Relaxed structures from a DFT study of interstitial H at the threading screw (c-type) dislocation in AlN (P63mc)

They can include metastable forms and reference structures, such as a clean host or a free molecule. Learned potentials proposed many of the starting structures, and made any amorphous part.

The defect in the dipole's cell (Al336HN336, net moment 1 μB), relaxed in r2SCAN:
673
Lattice="17.0646 -18.8737 2.4891 20.2065 18.8737 -2.4891 0 0 9.9566" pbc="T T T"
N 26.643 11.68 -1.428
N 17.372 11.68 -1.329
N 15.833 14.343 -1.319
N 20.457 11.692 -1.208
N 23.552 11.689 -1.241
N 18.908 14.407 -1.108
N 22.007 14.4 -1.058
Al 14.231 9.894 -1.013
Al 26.672 9.878 -0.885
Al 15.803 7.226 -0.815
Al 25.125 7.181 -0.751
Al 17.351 9.889 -0.761
Al 15.792 12.552 -0.822
N 20.454 17.108 -0.812
Al 20.455 9.886 -0.653
Al 23.564 9.882 -0.694
Al 25.119 12.575 -0.684
Al 18.902 7.193 -0.639
Al 22.014 7.185 -0.615
Al 18.898 12.586 -0.627
Al 22.008 12.581 -0.58
Al 17.348 4.507 -0.543
Al 23.584 4.488 -0.497
Al 17.335 15.277 -0.526
Al 20.457 4.498 -0.448
Al 20.453 15.276 -0.401
Al 18.899 1.811 -0.21
Al 22.012 1.808 -0.188
N 31.511 1.954 -0.164
N 4.924 4.505 -0.114
Al 1.824 0.882 0.073
Al 4.909 0.88 0.081
Al 36.013 0.881 0.11
N 7.987 4.615 0.096
Al 14.115 -0.919 0.206
Al 23.518 -0.885 0.165
Al 7.947 0.925 0.246
Al 32.948 0.877 0.199
H 30.695 1.449 0.189
N 9.339 2.076 0.174
N 32.878 4.544 0.166
N 27.968 -2.043 0.286
Al 26.568 -0.898 0.381
N 9.602 7.207 0.409
Al 15.766 -3.577 0.501
Al 6.462 3.594 0.477
N 11.067 -4.499 0.595
Al 25.072 -3.599 0.568
N 11.163 4.507 0.593
N 29.789 4.567 0.608
N 11.157 9.891 0.558
N 29.785 -4.49 0.689
Al 11.067 1.499 0.676
Al 12.665 -3.527 0.824
Al 29.683 -1.44 0.799
Al 7.983 6.348 0.811
N 12.713 7.208 0.769
Al 26.599 -6.342 0.919
N 28.942 1.837 0.909
Al 31.363 3.596 0.865
Al 9.453 3.773 0.884
N 28.196 7.19 0.855
N 14.26 9.905 0.889
N 7.978 -4.487 1.047
Al 28.074 -3.751 0.986
N 12.874 1.965 1.044
N 26.634 9.872 1.014
N 31.491 -1.926 1.119
N 26.685 4.425 1.108
N 14.283 4.557 1.106
N 15.819 7.215 1.086
N 25.103 7.161 1.146
N 17.362 9.907 1.139
N 15.801 12.616 1.075
Al 11.132 -6.283 1.17
N 9.564 -1.737 1.215
Al 11.121 6.306 1.174
Al 29.803 6.307 1.244
N 20.455 9.892 1.248
N 23.548 9.884 1.206
N 25.09 12.591 1.218
Al 9.575 -8.986 1.302
Al 29.738 -6.289 1.287
N 4.901 -4.479 1.337
N 18.905 7.184 1.262
N 22.007 7.172 1.287
Al 12.675 9.001 1.328
N 18.904 12.61 1.273
N 21.999 12.597 1.32
N 23.573 4.446 1.408
N 17.347 4.476 1.357
Al 28.223 8.976 1.448
N 17.342 15.321 1.366
Al 8.016 -6.302 1.541
Al 9.564 -3.618 1.504
N 6.432 -1.777 1.52
Al 28.335 3.54 1.468
N 20.45 4.471 1.454
Al 14.22 11.695 1.483
N 20.448 15.303 1.497
Al 31.318 -3.655 1.641
N 34.406 -1.741 1.61
N 25.074 1.705 1.638
N 15.764 1.751 1.593
Al 12.705 3.684 1.565
Al 14.239 6.348 1.584
Al 26.69 6.252 1.616
Al 15.788 9.011 1.629
N 3.353 -1.772 1.657
N 18.871 1.77 1.69
N 21.968 1.766 1.712
Al 25.114 8.963 1.708
Al 26.652 11.645 1.655
Al 17.334 11.699 1.749
Al 15.749 14.409 1.736
Al 17.337 6.3 1.823
Al 18.894 8.992 1.804
Al 22.006 8.98 1.834
Al 23.556 11.674 1.835
Al 6.468 -3.612 1.907
Al 15.773 3.61 1.926
Al 20.45 6.291 1.923
Al 23.57 6.274 1.866
Al 20.446 11.685 1.867
N 17.295 -0.928 2.006
N 20.412 -0.926 2.011
N 1.806 0.923 1.974
N 4.908 0.928 1.986
N 35.957 0.933 2.006
Al 25.152 3.56 1.982
Al 18.878 14.388 1.966
Al 22 14.375 2.018
Al 3.358 -3.603 2.066
N 14.09 -0.974 2.126
N 23.508 -0.949 2.074
N 7.951 0.938 2.111
N 32.755 0.964 2.114
Al 18.885 3.603 2.092
Al 22.003 3.597 2.114
Al 7.886 -0.889 2.217
Al 32.773 -0.933 2.235
Al 10.673 -0.721 2.199
Al 14.131 0.949 2.197
N 18.884 -14.374 2.316
N 18.865 -3.611 2.277
N 21.974 -3.623 2.311
N 26.524 -1.053 2.261
Al 4.897 -0.914 2.327
Al 28.975 0.706 2.314
Al 20.437 17.069 2.258
N 15.772 -14.362 2.395
N 15.749 -3.615 2.396
Al 1.803 -0.91 2.362
Al 35.958 -0.906 2.355
Al 17.308 0.912 2.352
Al 20.412 0.908 2.397
Al 23.481 0.895 2.408
N 10.977 0.995 2.435
N 6.479 3.619 2.383
N 17.327 -11.683 2.501
N 20.433 -11.681 2.481
N 18.877 -8.99 2.52
N 17.318 -6.297 2.496
N 20.425 -6.3 2.454
N 25.071 -3.673 2.472
N 23.527 -11.65 2.608
N 15.774 -8.994 2.624
N 21.98 -8.987 2.562
N 23.534 -6.324 2.56
N 29.571 -0.996 2.581
Al 26.334 0.712 2.567
N 14.22 -11.659 2.669
N 25.099 -9.003 2.749
N 14.21 -6.333 2.687
N 12.636 -3.679 2.729
Al 15.735 -1.766 2.738
Al 18.857 -1.783 2.686
Al 21.952 -1.795 2.724
Al 3.36 1.78 2.663
Al 34.384 1.772 2.746
N 9.557 3.696 2.742
N 8.028 6.325 2.711
Al 20.432 -15.297 2.844
N 26.64 -6.34 2.818
N 28.165 -3.723 2.848
Al 6.441 1.783 2.769
N 31.284 3.656 2.768
Al 17.336 -15.292 2.853
N 12.65 -8.98 2.87
Al 20.416 -4.485 2.936
Al 24.998 -1.866 2.889
Al 14.244 -15.28 3.003
Al 18.883 -12.597 3.023
N 11.099 -11.65 2.963
Al 17.322 -4.478 2.977
Al 23.505 -4.515 3.039
Al 9.496 1.85 3.042
Al 4.913 4.483 2.962
Al 15.786 -12.588 3.114
Al 21.975 -12.59 3.078
Al 17.337 -9.896 3.138
Al 20.426 -9.892 3.11
Al 18.877 -7.187 3.078
Al 21.966 -7.191 3.116
N 11.083 -6.3 3.071
N 11.162 6.281 3.075
N 29.735 6.291 3.15
Al 23.513 -9.877 3.233
N 9.535 -8.986 3.201
Al 15.791 -7.201 3.192
N 29.776 -6.277 3.188
Al 14.24 -4.535 3.178
Al 28.102 -1.892 3.182
Al 7.981 4.522 3.228
Al 32.889 4.525 3.214
N 12.712 8.978 3.229
Al 12.69 -12.562 3.346
Al 14.237 -9.879 3.311
Al 25.063 -7.21 3.303
Al 26.587 -4.543 3.333
Al 12.724 -1.957 3.32
Al 31.27 1.91 3.33
N 28.192 8.984 3.348
N 7.954 -6.332 3.441
N 9.421 -3.726 3.374
N 28.063 3.647 3.387
N 14.262 11.685 3.381
Al 26.635 -9.878 3.487
Al 12.681 -7.195 3.469
N 31.278 -3.505 3.539
N 12.672 3.525 3.463
N 14.252 6.277 3.479
N 26.615 6.301 3.519
Al 9.568 7.194 3.48
N 15.809 8.984 3.527
Al 11.131 -9.881 3.603
Al 28.184 -7.189 3.604
N 25.085 8.981 3.609
Al 11.125 9.891 3.638
N 17.36 11.693 3.645
N 26.635 11.665 3.556
N 15.816 14.41 3.621
Al 11.099 -4.512 3.661
Al 11.077 4.5 3.69
Al 29.717 4.487 3.699
N 17.349 6.273 3.722
N 18.904 8.981 3.703
N 21.999 8.979 3.735
N 23.549 11.692 3.736
Al 9.566 -7.208 3.825
Al 29.694 -4.494 3.79
N 6.426 -3.579 3.817
N 10.961 -1.375 3.798
N 15.787 3.566 3.817
N 20.445 6.274 3.822
N 23.54 6.265 3.768
N 20.454 11.691 3.769
N 29.553 1.338 3.887
N 25.073 3.534 3.896
Al 12.666 7.195 3.858
Al 28.215 7.193 3.923
N 18.906 14.401 3.869
N 22.01 14.4 3.919
N 3.338 -3.575 3.965
N 18.884 3.575 3.99
N 21.979 3.568 4.014
Al 14.227 9.893 3.967
N 7.904 -0.871 4.064
N 32.749 -0.848 4.148
N 14.121 0.867 4.112
Al 26.663 9.87 4.096
Al 15.782 12.592 4.133
Al 7.965 -4.598 4.163
Al 9.286 -2.058 4.2
N 4.881 -0.879 4.226
N 35.943 -0.874 4.248
N 17.299 0.877 4.245
Al 14.198 4.492 4.159
Al 26.623 4.556 4.211
Al 15.778 7.197 4.162
Al 25.101 7.201 4.226
Al 17.338 9.891 4.212
N 20.473 17.103 4.16
Al 31.034 -1.705 4.277
N 1.792 -0.881 4.26
N 20.403 0.876 4.295
N 23.466 0.86 4.308
Al 12.455 1.768 4.269
Al 27.841 1.971 4.263
Al 18.887 7.192 4.336
Al 20.449 9.886 4.324
Al 23.557 9.888 4.283
Al 18.895 12.583 4.35
Al 25.117 12.576 4.294
Al 4.899 -4.507 4.415
N 26.411 0.744 4.381
Al 17.313 4.498 4.432
Al 22 7.188 4.362
Al 22.007 12.581 4.397
Al 17.342 15.271 4.448
Al 20.432 4.499 4.529
Al 23.546 4.491 4.474
N 15.8 -1.823 4.634
N 18.883 -1.813 4.585
N 21.984 -1.823 4.624
Al 34.337 -1.791 4.636
N 3.388 1.808 4.562
Al 15.701 1.806 4.611
N 34.45 1.833 4.64
Al 20.458 15.273 4.573
N 20.433 -15.264 4.745
Al 3.346 -1.811 4.741
Al 6.432 -1.812 4.656
N 6.525 1.807 4.67
N 17.321 -15.26 4.753
N 20.432 -4.505 4.837
N 25.087 -1.87 4.782
Al 18.847 1.81 4.762
Al 21.942 1.807 4.801
Al 24.98 1.8 4.812
N 14.201 -15.254 4.898
N 18.882 -12.579 4.923
N 17.327 -4.507 4.876
N 23.543 -4.527 4.941
N 9.709 1.855 4.9
N 4.946 4.496 4.864
N 15.767 -12.573 5.013
N 21.99 -12.573 4.979
N 17.331 -9.896 5.037
N 20.435 -9.888 5.011
N 18.881 -7.197 4.978
N 21.987 -7.198 5.017
N 28.272 -1.884 5.032
Al 1.827 0.883 5.049
N 23.543 -9.88 5.132
N 15.787 -7.225 5.09
N 14.264 -4.612 5.074
Al 17.34 -0.881 5.08
Al 20.428 -0.887 5.091
Al 4.941 0.878 5.069
Al 35.999 0.889 5.068
N 8.064 4.513 5.118
N 32.919 4.626 5.105
Al 17.319 -17.089 5.158
N 12.654 -12.541 5.238
N 14.213 -9.875 5.209
N 25.104 -7.211 5.201
N 26.667 -4.535 5.226
N 12.909 -2.072 5.154
Al 14.301 -0.924 5.233
Al 23.529 -0.898 5.161
Al 8.136 0.92 5.175
Al 32.943 0.934 5.225
N 31.527 2.072 5.192
Al 26.688 -0.984 5.316
Al 18.881 -14.396 5.395
N 26.67 -9.888 5.386
N 12.649 -7.203 5.371
Al 18.882 -3.581 5.357
Al 21.98 -3.591 5.39
N 9.615 7.195 5.378
Al 15.777 -14.394 5.475
N 11.093 -9.887 5.504
N 28.234 -7.201 5.503
Al 20.43 -6.283 5.534
Al 15.788 -3.594 5.463
Al 6.485 3.577 5.471
N 11.159 9.887 5.538
Al 17.337 -11.697 5.579
Al 20.43 -11.692 5.56
Al 18.884 -8.989 5.598
Al 21.975 -8.984 5.644
Al 17.339 -6.287 5.571
Al 23.528 -6.297 5.646
N 11.087 -4.503 5.56
Al 25.075 -3.615 5.575
N 11.183 4.502 5.584
N 29.713 4.515 5.597
Al 14.237 -11.675 5.741
Al 23.517 -11.674 5.697
Al 15.798 -9.002 5.704
N 9.537 -7.201 5.725
N 29.798 -4.496 5.686
Al 11.179 -1.499 5.651
Al 29.78 1.535 5.715
Al 25.08 -8.994 5.83
Al 14.267 -6.347 5.781
Al 9.586 3.526 5.805
Al 8.023 6.292 5.782
N 12.708 7.194 5.755
N 28.181 7.212 5.824
Al 12.68 -8.995 5.949
Al 26.634 -6.305 5.893
Al 12.796 -3.771 5.859
Al 28.188 -3.542 5.918
Al 31.437 3.798 5.859
N 14.261 9.889 5.866
N 9.373 -1.963 6.013
N 14.269 4.489 6.042
N 26.642 9.899 5.996
N 15.838 12.56 6.035
Al 11.124 -11.685 6.051
Al 11.128 -6.303 6.135
N 7.965 -4.554 6.067
N 27.977 1.968 6.097
N 26.589 4.56 6.117
N 15.812 7.193 6.058
N 25.077 7.21 6.127
N 17.367 9.883 6.112
N 12.683 1.738 6.208
Al 11.118 6.285 6.164
Al 29.779 6.314 6.209
N 18.904 7.18 6.238
N 20.455 9.892 6.226
N 23.544 9.901 6.184
N 25.103 12.605 6.194
Al 9.573 -8.996 6.277
Al 29.736 -6.277 6.278
N 4.901 -4.474 6.315
N 31.288 -1.678 6.264
N 17.344 4.479 6.335
N 21.996 7.183 6.264
Al 12.676 8.99 6.307
N 18.916 12.597 6.252
N 22.007 12.601 6.298
N 20.444 4.473 6.431
N 23.536 4.475 6.375
Al 28.228 8.996 6.427
N 17.381 15.3 6.359
Al 8.009 -6.344 6.543
Al 9.542 -3.683 6.531
N 34.451 -1.769 6.54
N 15.813 1.779 6.516
Al 12.683 3.619 6.496
Al 14.232 6.303 6.538
Al 14.235 11.678 6.45
N 20.472 15.3 6.473
Al 31.293 -3.576 6.56
N 3.371 -1.77 6.641
N 6.48 -1.75 6.552
Al 28.171 3.706 6.564
Al 26.656 6.341 6.622
Al 15.787 8.993 6.601
Al 26.676 11.683 6.633
N 18.886 1.773 6.663
N 21.979 1.769 6.701
N 25.049 1.775 6.683
Al 25.11 9 6.693
Al 17.355 11.665 6.726
Al 15.832 14.304 6.731
Al 17.337 6.299 6.801
Al 23.557 6.296 6.845
Al 18.899 8.984 6.781
Al 22.007 8.988 6.813
Al 20.457 11.682 6.847
Al 23.566 11.687 6.814
Al 6.475 -3.608 6.886
N 1.838 0.922 6.949
Al 15.778 3.613 6.904
Al 20.448 6.293 6.901
Al 18.913 14.373 6.947
Al 3.364 -3.602 7.047
N 17.339 -0.928 6.986
N 20.439 -0.924 6.992
N 4.954 0.929 6.964
N 36.018 0.931 6.972
Al 25.105 3.625 6.979
Al 22.02 14.376 6.996
N 17.339 -17.059 7.055
N 14.295 -0.939 7.098
N 23.553 -0.927 7.055
N 32.991 0.948 7.096
N 8.16 0.976 7.095
Al 18.887 3.605 7.067
Al 21.997 3.603 7.097
N 26.742 -0.975 7.222
Al 8.113 -0.948 7.162
Al 32.991 -0.882 7.225
Al 11.578 0.713 7.187
Al 14.362 0.888 7.209
Al 26.677 0.946 7.225
Al 20.485 17.064 7.243
N 18.891 -14.376 7.295
N 18.882 -3.611 7.257
N 21.992 -3.616 7.289
Al 1.823 -0.911 7.338
Al 4.935 -0.912 7.309
Al 35.999 -0.908 7.323
Al 30.193 -0.658 7.278
Al 17.346 0.914 7.328
N 15.779 -14.361 7.374
N 20.436 -6.3 7.434
N 15.772 -3.619 7.369
N 11.266 -1.003 7.417
Al 20.432 0.91 7.378
Al 23.53 0.912 7.408
N 6.501 3.616 7.367
N 17.334 -11.681 7.479
N 20.444 -11.685 7.46
N 18.884 -8.991 7.498
N 21.992 -8.991 7.543
N 17.328 -6.3 7.472
N 23.548 -6.308 7.544
N 25.106 -3.624 7.469
N 29.925 1.088 7.526
N 23.552 -11.68 7.593
N 14.233 -11.636 7.64
N 15.781 -8.987 7.603
Al 3.39 1.78 7.636
N 25.106 -9.004 7.726
N 14.225 -6.322 7.681
N 12.693 -3.696 7.718
Al 18.886 -1.782 7.669
Al 21.989 -1.786 7.698
Al 6.514 1.766 7.703
Al 34.511 1.798 7.75
N 9.615 3.68 7.71
N 31.371 3.75 7.714
N 8.042 6.336 7.674
Al 17.34 -15.292 7.831
Al 20.444 -15.298 7.822
N 12.65 -8.977 7.848
N 26.659 -6.336 7.784
N 28.227 -3.664 7.825
Al 15.807 -1.783 7.76
Al 25.11 -1.774 7.813
Al 20.432 -4.483 7.914
Al 31.516 1.906 7.923
Al 4.926 4.476 7.943
Al 14.24 -15.269 7.965
Al 18.889 -12.598 8.001
N 11.093 -11.658 7.952
N 11.088 -6.277 8.036
Al 17.337 -4.484 7.952
Al 23.53 -4.488 8.02
Al 12.752 -1.852 8.025
Al 15.791 -12.582 8.087
Al 21.987 -12.599 8.06
Al 17.342 -9.894 8.117
Al 20.434 -9.894 8.089
Al 18.885 -7.187 8.056
Al 21.978 -7.188 8.094
N 11.166 6.302 8.065
N 29.755 6.319 8.101
Al 23.528 -9.892 8.21
N 9.537 -8.969 8.178
Al 15.802 -7.196 8.179
N 29.781 -6.291 8.179
Al 14.269 -4.521 8.205
Al 8.01 4.536 8.157
Al 32.944 4.554 8.23
N 12.714 8.989 8.206
Al 12.718 -12.516 8.333
Al 14.245 -9.865 8.29
Al 25.076 -7.206 8.273
Al 26.624 -4.534 8.263
Al 9.527 1.958 8.297
N 28.197 8.985 8.327
Al 12.684 -7.187 8.441
N 7.996 -6.273 8.438
N 31.436 -3.685 8.437
N 9.575 -3.525 8.428
Al 28.134 -1.933 8.404
N 28.246 3.592 8.434
N 12.827 3.726 8.366
N 14.293 6.332 8.439
N 14.266 11.682 8.352
Al 26.638 -9.889 8.463
N 26.654 6.276 8.518
Al 9.57 7.198 8.463
N 15.821 9 8.502
Al 11.128 -9.874 8.582
Al 28.188 -7.192 8.588
N 25.096 8.976 8.592
Al 11.123 9.888 8.616
Al 11.171 -4.498 8.659
Al 29.768 -4.497 8.745
Al 11.15 4.515 8.651
Al 29.842 4.54 8.682
N 17.364 6.281 8.704
N 23.553 6.265 8.745
N 18.913 8.979 8.683
N 22.004 8.978 8.714
Al 9.584 -7.189 8.816
N 6.46 -3.564 8.777
N 11.289 1.37 8.783
N 15.821 3.579 8.814
N 20.458 6.273 8.802
Al 12.683 7.21 8.825
N 3.361 -3.574 8.945
N 29.901 -1.301 8.881
N 25.115 3.57 8.867
Al 28.239 7.193 8.914
N 18.911 3.575 8.968
N 22.01 3.574 8.996
Al 8.048 -4.489 9.122
N 8.123 -0.867 9.076
N 32.99 -0.859 9.086
N 14.345 0.869 9.056
Al 28.493 1.786 9.075
Al 9.791 -1.765 9.23
N 1.829 -0.881 9.238
N 4.942 -0.878 9.202
N 36.013 -0.876 9.224
N 17.366 0.88 9.227
N 26.792 0.916 9.166
Al 12.963 2.058 9.189
Al 26.717 4.483 9.184
Al 14.282 4.598 9.159
Al 31.572 -2.015 9.262
N 20.454 0.88 9.276
N 23.576 0.88 9.297
Al 4.933 -4.495 9.391
N 3.369 1.81 9.535
Al 6.542 -1.804 9.572
N 18.863 -1.808 9.568
N 21.977 -1.813 9.597
N 6.45 1.823 9.599
N 34.465 1.827 9.648
N 17.338 -15.258 9.732
N 20.448 -15.264 9.721
Al 3.39 -1.809 9.712
N 15.727 -1.806 9.661
N 25.074 -1.814 9.708
Al 34.467 -1.814 9.669
Al 15.814 1.812 9.654
Al 25.199 1.795 9.668
N 20.424 -4.499 9.814
N 14.233 -15.239 9.87
N 18.886 -12.575 9.901
N 17.306 -4.496 9.854
N 23.535 -4.512 9.916
N 12.546 -1.854 9.883
N 15.777 -12.56 9.988
N 21.995 -12.578 9.959
N 17.327 -9.882 10.016
N 20.434 -9.886 9.989
N 18.873 -7.19 9.957
N 21.982 -7.194 9.993
Al 17.359 -17.089 10.135
N 23.538 -9.884 10.106
N 15.766 -7.191 10.075
N 14.188 -4.511 10.095
Al 17.308 -0.878 10.068
Al 20.421 -0.884 10.067
N 12.683 -12.519 10.23
N 14.216 -9.859 10.188
N 25.085 -7.229 10.172
N 26.609 -4.606 10.157
N 12.638 -7.187 10.339
Al 18.87 -3.577 10.334
Al 15.801 -14.378 10.45
Al 18.894 -14.393 10.373
N 26.667 -9.887 10.365
Al 21.972 -3.583 10.367
Al 20.434 -11.691 10.537
N 11.098 -9.868 10.477
N 28.222 -7.202 10.489
Al 20.425 -6.279 10.511
Al 17.343 -11.687 10.557
Al 18.883 -8.983 10.577
Al 21.974 -8.982 10.619
Al 17.33 -6.275 10.554
Al 23.522 -6.292 10.616
Al 14.257 -11.655 10.729
Al 23.522 -11.677 10.666
Al 15.793 -8.978 10.684
N 9.541 -7.189 10.712
Al 25.071 -9.003 10.806
Al 14.229 -6.289 10.753
Al 12.683 -8.975 10.926
Al 11.139 -11.661 11.022
N 17.34 -17.059 12.035
